DFT results

AsH3 on monoclinic HfO2(001) after fluorination to 7.6 bridging F per square nanometre, not dissociated, surface concentration 0.95E14 cm-2 by r2SCAN+rVV10 (remark: one of several forms of this termination; the surface is metastable, as it has a lower form) -> E_def(surface) 0.13 eV, adsorbate deformation energy 0.06 eV, E_int between the deformed adsorbate and surface -0.93 eV, nonlocal vdW term of the adsorption energy -0.21 eV, ΔZPE_ads 0.07 eV, maximum adsorbate vibrational wavenumber (harmonic approximation) 2277 cm^-1
W(CO)6 adsorbed on germanium (100)-(2×1) terminated with one H per dimer atom, not dissociated, surface concentration 0.78E14 cm-2 by r2SCAN+rVV10 -> E_def(surface) 0.00 eV, adsorbate deformation energy 0.01 eV, E_int between the deformed adsorbate and surface -0.47 eV, nonlocal vdW term of the adsorption energy -0.36 eV
acetylacetone (enol) adsorbed on α-cristobalite SiO2(101) with 4.9 OCH3 per nm², coverage 0.61 per nm², intact by r2SCAN+rVV10 (remark: distant slab atoms move, so it may depend on the cell's size) -> E_def(surface) 0.07 eV, adsorbate deformation energy 0.01 eV, E_int between the deformed adsorbate and surface -0.56 eV, nonlocal vdW term of the adsorption energy -0.32 eV
SiMe4 adsorbed on 4H-SiC(0001), with one H on each top Si atom, not dissociated, surface concentration 1.02E14 cm-2 by r2SCAN+rVV10 -> E_def(surface) 0.00 eV, adsorbate deformation energy 0.00 eV, E_int between the deformed adsorbate and surface -0.26 eV, nonlocal vdW term of the adsorption energy -0.23 eV
ethanethiol on the bare GaP(110) surface, not dissociated, surface concentration 0.80E14 cm-2 by r2SCAN+rVV10 -> E_def(surface) 0.20 eV, adsorbate deformation energy 0.05 eV, E_int between the deformed adsorbate and surface -1.39 eV, nonlocal vdW term of the adsorption energy -0.26 eV
EtOH adsorbed on hydroxylated α-Al2O3(1-102), with 4.1 terminal OH and 4.1 bridging OH per nm², coverage 0.82 per nm², intact by r2SCAN+rVV10 -> E_def(surface) 0.49 eV, adsorbate deformation energy 0.17 eV, E_int between the deformed adsorbate and surface -2.56 eV, nonlocal vdW term of the adsorption energy -0.30 eV
Ta(NtBu)(NEt2)3 adsorbed on a free monolayer of h-BN, coverage 0.74 per nm², intact by r2SCAN+rVV10 -> E_def(surface) 0.01 eV, adsorbate deformation energy 0.04 eV, E_int between the deformed adsorbate and surface -0.95 eV, nonlocal vdW term of the adsorption energy -0.74 eV
EtSH adsorbed on bare NiO(100), coverage 0.73 per nm², intact by r2SCAN+rVV10 (remark: no Hubbard U) -> E_def(surface) 0.10 eV, adsorbate deformation energy 0.03 eV, E_int between the deformed adsorbate and surface -1.14 eV, nonlocal vdW term of the adsorption energy -0.33 eV